First-principles data

Q: What does a search for hops corrected in HSE06 (with a learned potential, which alone relaxed some or all structures) give for calcium wolframate in #88 (ion: Cu, by: interstitial, directions: 1)?
A: The HSE06 migration barrier of interstitial Cu along the lowest-energy path is 1.09 eV.

Q: What does HSE06 (on a learned potential's structures, which DFT didn't relax again where its forces were small, with any size correction from that potential's own relaxations, and in HSE06's lattice) give for Y2ScN3 in C2/m (ion: Cu, by: interstitial, directions: 1) (remark: here with no correction for the supercell's size)?
A: The HSE06 migration barrier of interstitial Cu along the lowest-energy path is 0.76 eV.

Q: What does a search for hops corrected in HSE06 (with a learned potential, which alone relaxed some or all structures) give for ZnBeO$_2$ in #122?
A: The HSE06 migration barrier of interstitial Cu along the lowest-energy path is 0.839 eV.

Task: estimate the HSE06 (on a learned potential's structures, which DFT didn't relax again where its forces were small, with any size correction from that potential's own relaxations, and in HSE06's lattice) result for layered perovskite calcium pyroniobate in #4.
Answer: HSE06 migration barrier of interstitial Cu along the lowest-energy path 0.263 eV

Task: estimate the a search for hops corrected in HSE06 (with a learned potential, which alone relaxed some or all structures) result for lead hafnium oxide in #87.
Answer: HSE06 migration barrier of interstitial Cu along the lowest-energy path 0.448 eV

Q: What does a search for hops corrected in HSE06 (with a learned potential, which alone relaxed some or all structures) give for Tl$_2$GeO$_3$ in #36 (remark: here with no correction for the supercell's size)?
A: The HSE06 migration barrier of interstitial Cu along the lowest-energy path is 0.603 eV.

Task: estimate the a search for hops corrected in HSE06 (with a learned potential, which alone relaxed some or all structures) result for strontium monoaluminate in #4.
Answer: HSE06 migration barrier of interstitial Cu along the lowest-energy path 1.38 eV

Q: What does HSE06 (on a learned potential's structures, which DFT didn't relax again where its forces were small, with any size correction from that potential's own relaxations, and in HSE06's lattice) give for Mg$_2$Ti$_3$O$_8$ in #186?
A: The HSE06 migration barrier of interstitial Cu along the lowest-energy path is 1.412 eV.